Within HSE06, an O3≡Si• dangling bond near the SiO₂/Si(110) interface (4.3 Å into the amorphous SiO2 from interface 2, total charge 0, reaction: Si-H + H2O → Si-OH + H2) (remark: one path at one site in one model; may include a change elsewhere in the stack; the reactants have a lower arrangement; not checked against measurements) is found to have an E_rel of the initial state (ref. charge-neutral passivated site alone and free H₂O) of 0.58 eV. The reaction Si-O + HCl → Si-Cl + H-O of one molecule with one Si-O bond in non-crystalline Al₂SiO₅ (attack at the Si of one SiO4 unit, 1.63 Å bond taken as typical, leaving O shared by 2 Si with a bridging angle of 137°) was studied in PBE0-D3(BJ) on r2SCAN+rVV10 geometries (remark: barely checked against measurements; a learned potential made the glass; other bonds change too; probably about 0.2 eV too low, to judge by coupled cluster on molecules; the search is unsure in glasses with a metal), where its activation energy Ea from the lowest-energy pre-reaction state at the bond equals 1.49 eV. Ag on Ba's site in rhombohedral BaTiO3 in R3m was studied in DD-RSH-CAM, where its shortest Ag–O separation, defect charge +1 equals 1.98 angstrom, its off-centre displacement of the Ag atom at charge +1 equals 1.40 angstrom, its shortest Ag–O separation, defect charge -1 equals 2.62 angstrom and its off-centre displacement of the Ag atom at charge -1 equals 0.21 angstrom. An O atom (bonded to 3 In and 1 Ga; 3.38 Å from the defect) at an O vacancy holding one H (charge +1; as H on metal; the missing O was bonded to 1 Ga and 3 Zn; nearest metals Zn at 1.8 Å, Zn at 2.0 Å, Zn at 2.3 Å, Ga at 2.9 Å and Zn at 3.4 Å) in amorphous In-Ga-Zn oxide (In:Ga:Zn = 2:1:3) was studied in r2SCAN (remark: such values missed their lab check; a learned potential made the glass), where its electric quadrupole coupling constant C_Q of the O-17 nucleus equals -2.40 MHz and its quadrupole asymmetry parameter η equals 0.70. An ordered alloy with Al on 1 of 16 Ge sites in Ge in Fd-3m (neutral Ge15Al cell of symmetry F-43m, in tension along [111], other stresses relaxed) was studied in r2SCAN, where its elastic strain energy per atom under a tensile strain of 1% equals 0.9 meV per atom, its elastic strain energy per atom under a tensile strain of 2.5% equals 5.6 meV per atom, its elastic strain energy per atom under a tensile strain of 5% equals 22.0 meV per atom, its elastic strain energy per atom under a tensile strain of 7.5% equals 48.1 meV per atom, its elastic strain energy per atom under a tensile strain of 10% equals 82.6 meV per atom and its elastic strain energy per atom under a tensile strain of 12.5% equals 124.3 meV per atom. the protolytic elimination of HF from Ta(NH₂)F₄ + NH₃ to form Ta(NH₂)₂F₃ in the gas phase was studied in ωB97M-V//ωB97X-D3(BJ) (remark: this method missed its lab check on transition metals' reaction enthalpies), where its ΔrH(298 K) equals 73.5 kJ/mol, its Gibbs free energy of reaction at 100 °C and 1 bar equals 75.8 kJ/mol, its Gibbs free energy of reaction at 200 °C and 1 bar equals 76.0 kJ/mol, its Gibbs free energy of reaction at 300 °C and 1 bar equals 75.9 kJ/mol and its Gibbs free energy of reaction at 400 °C and 1 bar equals 75.6 kJ/mol. Within RPBE ΔSCF on r2SCAN+rVV10 geometries, a surface Ta atom (bonded to 10 Ta, and to N of the adsorbate; 0.1 Å above the adsorbate-free surface's top heavy atom) beside intact adsorbed aniline on adsorbate-free Ta(110) (adsorbed at an areal density of 0.81/nm²) (remark: its lab check passed, but had no case like this) is found to have a Ta 4f7/2 binding energy (referenced to the Fermi level, calibrated to one measured line) of 22.14 eV and a Ta 4f7/2 binding energy shift relative to the substrate peak of 0.58 eV. O-vacancy defect near the interface between HfO₂ and GaAs(110) (0.8 Å into the amorphous HfO2 from interface 1, the upper (110) face of GaAs against HfO2, at a site bonded to 1 Ga + 2 Hf) was studied in HSE06 (remark: one site in one model; this method missed its lab check), where its isotropic Ga-69 hyperfine coupling constant of the atom with the largest spin density, charge state +1 equals 317.7 MHz. Within LAK on r2SCAN geometries, an O atom (bonded to 2 Ga and 1 Zn at 1.82 to 1.97 Å) (the lower in coupling of 2 such) in amorphous gallium zinc oxide with an atomic Ga:Zn ratio of 2:1 (melt-quench model no. 8, without defects) (remark: such values missed their lab check; a learned potential made the glass) is found to have an electric quadrupole coupling constant C_Q of the O-17 nucleus of 4.77 MHz. A freestanding 0.73-nm-thick (100)-oriented thin film of Al1 Pt1 in P2₁3 (6 atomic layers, both surfaces ending in Al/Pt, truncated 0.92 Å above the next Al/Pt layer, ordered top-side Cl adsorbate layer, 4.2 × 10¹⁴ atoms/cm²) was studied in PBEsol on rescaled r2SCAN geometries (remark: this method missed its lab check on elements' work functions), where its work function Φ averaged over both faces equals 5.14 eV. Within rev-vdW-DF2, SiH₂I₂* → SiH₂I* + I* on Ru/Si-terminated RuSi(110) (CsCl-type) with 12.3 F per nm² already adsorbed (lateral cell area: 0.97 nm²) (remark: this method missed its lab check on clean surfaces' barriers; the layer has a lower arrangement that the search missed; the surface itself rearranges; counts from the reactant's rearranged layer; the top may be too high, as its layer is in a higher form than the reactant's; may include a further rebuilding of the surface; only an estimate, as no saddle converged; further bonds break past the saddle) is found to have an ETS relative to the gas-phase reactant of 0.88 eV. the aqueous [Fe(C₈H₄O₄)(H₂O)₄]⁺ ion (octahedral, sextet, ligand bound by 2 carboxyl O; ligand, in any protonation state: phthalate) was studied in ωB97M-V/SMD//B3LYP-D4 with no outer waters, where its lowest iron–carboxyl oxygen Wiberg bond order equals 0.42, its max WBI(Fe–O_carboxyl) equals 0.44, its lowest Fe–OH2 Wiberg bond index equals 0.19 and its max. WBI(Fe–OH2) equals 0.22. Within PBEsol on HSE06 geometries, Cl on O's site next to interstitial F in monoclinic ZrO2 in P21/c (charge +1, spin 1/2, on the O site with 3 Zr at a mean 2.09 Å, about C1 symmetry, nucleus: F with 3 Zr at 2.19 to 2.50 Å, 1 O at 2.40 Å and 1 Cl at 2.49 Å, part of the defect, 3.96 Å from the atom with the most spin) (remark: this charge is never the stable one; in a test radical the isotropic part was over 25% off the all-electron value) is found to have an isotropic part of the fluorine-19 hyperfine coupling of 8.12 MHz and a ¹⁹F axial hyperfine parameter (A∥ − a_iso)/2 of 19.8 MHz. Within r2SCAN on r2SCAN+rVV10 geometries, a polar o-phase (Pca21) ZrO₂ (001) film with 6 layers of metal ions and vacuum on both sides (P ∥ c, 1×2 lateral cell, 2 OH⁻ on the positive end and 2 H⁺ on the negative end, 1 Zr replaced by La and 1 O replaced by F per 53 Å² cell, dopants in cation layer 1 counted from the positive face) (remark: not checked against measurements; sensitive to the arrangement of H) is found to have a ΔE_vac(doped) − ΔE_vac(undoped) with ΔE_vac taken as positive minus negative polar face of 0.14 eV. An O atom (neighbours Zn at 2.02 Å (which has 4 O), In at 2.06 Å (5 O), In at 2.16 Å (4 O), In at 2.24 Å (6 O)) in amorphous indium zinc oxide with an atomic In:Zn ratio of 2:1 (pristine structure from quench run 1, 1 eV line broadening, absolute energy scale set by the measured peak of ZnO) was studied in r2SCAN with half a core hole (remark: not checked against measurements; a learned potential made the glass), where its oxygen K-edge photoabsorption cross section at peak 1 of 3 equals 0.71 Mb, its O K-edge XANES peak height (absolute cross section, 2nd of 3 peaks) equals 1.37 Mb and its O K-edge XANES peak cross-section (peak 3 of 3) equals 1.07 Mb. Within ωB97X-D3(BJ), gaseous Si(OMe)3(acac)⁻ (doublet, anion of: (acetylacetonato)trimethoxysilane) is found to have a ZPE of 6.565 eV.